First-principles data

ωB97X-D3(BJ) run on exchange reaction TiHBr3(g) + AlH3(g) → TiH2Br2(g) + AlH2Br(g) finished: Ti–Br bond distance (reacting bond, first reactant) = 2.30 Å, MBO of the reacting Ti–Br bond in reactant 1 = 1.20, Hirshfeld charge of Ti in the first reactant = 0.34 e, d(Al–H) of the reacting bond in the second reactant = 1.59 Å, Mayer bond index for the Al-H bond that reacts in the second reactant = 0.95, charge on the aluminum centre in the second reactant by Hirshfeld partitioning = 0.49 e